ordered W0.5Mo0.5Co3 in P4/mmm was studied in PET-OMat-S (machine-learned potential), where its bulk modulus equals 247 GPa.

C2NbTi in R-3m was studied in GGA-PBEsol, where its energy of formation equals -0.81 eV/atom.

Within PET-OMAD-S (machine-learned potential), GaN in P6_3/mmc is found to have a bulk modulus of 215 GPa. In experiments on GaN (wurtzite, P63mc), the bulk modulus is 187 GPa (high-pressure X-ray diffraction).

CHfO6Si in P1 ((100) biaxial strain, ε_∥ = +3%, ε_⊥ = 0) was studied in HSE06@PBE, where its theoretical band gap equals 6.59 eV.

ordered Si0.5Ge0.5 in C2/c (1 GPa) was studied in GFN1-xTB (tight binding), where its volume equals 22.8 Å³/atom.

Within PET-OMAD-S (machine-learned potential), ST12 Ge is found to have a transverse speed of sound in a polycrystal of 2.428 km/s and an elastic Debye temperature of 294.0 K. Experiment gives Ge (Fd-3m) a transverse speed of sound of 3.26 km/s. Experiment gives Ge (phase not stated) a Debye temperature of 367 K (100 K, calorimetric).

Within SevenNet-0 (machine-learned potential), ordered Ga0.5Al0.5P in P-4m2 (uniaxial [100] strain of +3%) is found to have a volume of 21.1 Å³/atom.

Within GGA-PBE, Au2CuIn in P4/mmm (biaxially strained by +2% in the (001) plane) is found to have a lattice constant a of 4.304 Å, a lattice constant c of 3.820 Å, a density of 13.43 g/cm³, a mean distance to the nearest neighbour of 2.877 Å, a shortest distance from Cu to its first shell of neighbours of 2.877 Å and a longest distance from Cu to its first shell of neighbours of 3.044 Å.

Within PBE+D3(BJ), Hf2Se4Te2Zr in C2/m (biaxially strained by +3.6% in the (100) plane) is found to have a lattice constant a of 14.25 Å, a lattice constant b of 3.906 Å, a lattice constant c of 9.336 Å, a density of 6.841 g/cm³, a mean distance to the nearest neighbour of 2.713 Å and a shortest distance from Hf to its first shell of neighbours of 2.653 Å.

TaW in Cmmm was studied in r2SCAN meta-GGA, where its density of states within about 0.2 eV of the Fermi level equals 0.749 states/eV per atom and its mean Fermi velocity equals 6.453 10⁵ m/s.

Within GGA-PBE, Al2As2InP in Imm2 ((010) biaxial strain, ε_∥ = +2.4%, ε_⊥ = 0) (remark: doubtful) is found to have a mean electronic relative permittivity of 10.89 and a long-wavelength refractive index (mean over directions) of 3.299.

Al4GaN6Sc in Cm was studied in PET-OMAD-S+D3(BJ) (machine-learned potential), where its bulk modulus equals 189 GPa.

Within HSE06@PBE, B5NP4 in Cm (uniaxial [010] strain of -3%) is found to have a theoretical smallest direct gap of 1.854 eV.

Within r2SCAN meta-GGA, ordered Sc0.5In0.5N in P4/mmm is found to have an elastic constant C33 of 316.8 GPa and an elastic constant C44 of 140.6 GPa.

Within mBJ, GeO3Ti in Amm2 is found to have a theoretical band gap of 2.26 eV.

Within DFT-LDA, Cd2SSe in R3m (remark: without LO-TO splitting) is found to have a top optical phonon of 282 cm-1.